r2SCAN+rVV10 gives Mo$_{3}$Mn$_{3}$Ir$_{3}$SiGe$_{2}$ (Imm2) (remark: doubtful) a density of states within about 0.4 eV of the Fermi level of 0.314 states/eV per atom, a spin polarisation near the Fermi level of 61.88 %, a largest spin moment on one atom of 3.183 μB and an energy of mixing from MoMnIrSi and MoMnIrGe in the F-43m structure of 0.473 meV/atom.
HSE06 predicts that Ta$_{2}$NbRu$_{6}$Pt$_{3}$ intermetallic (C2/m) (at a pressure of 8 GPa) has a density of states within about 0.4 eV of the Fermi level of 0.459 states/eV per atom.
GAM predicts that calcium tantalum oxide (CaTaO$_{3}$) (Imma) has a density of states within about 0.4 eV of the Fermi level of 0.364 states/eV per atom.
optB86b-vdW predicts that Zr$_{6}$Ti$_{4}$CuAg intermetallic (I4/mmm) has a density of states within about 0.4 eV of the Fermi level of 1.189 states/eV per atom.
LDA gives L11 PdAg (R$\bar{3}$m) a density of states within about 0.4 eV of the Fermi level of 0.538 states/eV per atom.
PBEsol predicts that RhPb$_{2}$ intermetallic (Fm$\bar{3}$m) (remark: doubtful) has a density of states within about 0.4 eV of the Fermi level of 0.547 states/eV per atom.
PBEsol+SOC predicts that platinum nickel germanide (PtNi$_{3}$Ge$_{2}$) (P4mm) has a density of states within about 0.4 eV of the Fermi level of 0.287 states/eV per atom.
optB88-vdW predicts that GaSb (Pa-3) has a density of states within about 0.4 eV of the Fermi level of 0.200 states/eV per atom.
PBEsol gives ZrNbGa intermetallic (I4/mmm) a density of states within about 0.4 eV of the Fermi level of 0.767 states/eV per atom.
HSEsol gives V$_{4}$MoW$_{3}$ intermetallic (Fmmm) a density of states within about 0.4 eV of the Fermi level of 0.721 states/eV per atom, a highest zone-centre vibration of the computed cell of 320.9 cm⁻¹ and an energy of mixing from VMo and VW in the Cmmm structure of 1.018 meV/atom.
HSE06 predicts that CuNi$_{3}$ intermetallic (Fmmm) has a density of states within about 0.4 eV of the Fermi level of 0.372 states/eV per atom, a spin polarisation near the Fermi level of -40.34 % and a largest spin moment on one atom of 0.952 μB.
r2SCAN predicts that HfTi$_{2}$Ir$_{9}$ intermetallic (P$\bar{3}$m1) has a density of states within about 0.4 eV of the Fermi level of 0.678 states/eV per atom, a shear modulus (Hill average) of 174.0 GPa, a Young's modulus (Hill average) of 440.8 GPa, a highest zone-centre vibration of the computed cell of 254.6 cm⁻¹, an energy of mixing from TiIr3 and HfIr3 in the Pm-3m structure of 9.261 meV/atom and a Poisson's ratio (Hill average) of 0.267.
r2SCAN gives titanium tantalum silicide (TiTa$_{3}$Si$_{2}$) (Fmm2) a density of states within about 0.4 eV of the Fermi level of 0.569 states/eV per atom and a highest zone-centre vibration of the computed cell of 447.4 cm⁻¹.
LDA predicts that BaNbP$_{2}$O$_{8}$ (C2/m) ([100] axis strained uniaxially by +0.75%) (remark: doubtful: a missing or small moment may come from starting with too little spin, or none) has a density of states within about 0.4 eV of the Fermi level of 0.532 states/eV per atom.
PBEsol predicts that ScAl intermetallic (P2$_{1}$/m) has a density of states within about 0.4 eV of the Fermi level of 0.979 states/eV per atom and a highest zone-centre vibration of the computed cell of 350.4 cm⁻¹.
HSE06 predicts that AuPd$_{2}$ intermetallic (Fm$\bar{3}$m) has a density of states within about 0.4 eV of the Fermi level of 1.214 states/eV per atom and a highest zone-centre vibration of the computed cell of 187.2 cm⁻¹.
PBEsol predicts that Rb$_{2}$AuBr$_{3}$Cl (Amm2) has a density of states within about 0.4 eV of the Fermi level of 0.314 states/eV per atom.
rVV10 gives Ge2SSe3 (P-1) a density of states within about 0.4 eV of the Fermi level of 0.511 states/eV per atom.
OFR2 predicts that Sc$_{4}$BiSb$_{3}$Te$_{4}$ (I4mm) has a density of states within about 0.4 eV of the Fermi level of 0.472 states/eV per atom.
PBEsol gives Al3CuNi2 (Imma) a density of states within about 0.4 eV of the Fermi level of 0.392 states/eV per atom, a shear modulus (Hill average) of 72.86 GPa, a Young's modulus (Hill average) of 185.3 GPa, a highest zone-centre vibration of the computed cell of 390.1 cm⁻¹, an energy of mixing from AlCu and AlNi in the P6/mmm structure of -10.66 meV/atom and a Poisson's ratio (Hill average) of 0.272.
PBEsol predicts that Ga$_{4}$Al$_{2}$N$_{4}$SbP (Cm) ((100)-plane biaxial strain: -1.5%) has a density of states within about 0.4 eV of the Fermi level of 0.126 states/eV per atom, an energy relative to the unstrained cell of 5.832 meV/atom and a mean in-plane stress, positive in tension of -4.463 GPa.
HSE06 predicts that MgLaScPt$_{2}$ intermetallic (F222) has a density of states within about 0.4 eV of the Fermi level of 0.558 states/eV per atom.
r2SCAN+rVV10 gives WNbS$_{2}$Te$_{2}$ (Cm) a density of states within about 0.4 eV of the Fermi level of 0.436 states/eV per atom and a highest zone-centre vibration of the computed cell of 379.4 cm⁻¹.
HSE06 gives Sn5GeSi3C3 (Cm) a density of states within about 0.4 eV of the Fermi level of 0.053 states/eV per atom and an energy of mixing from Ge2SiC and Sn2SiC in the R3m structure of -45.68 meV/atom.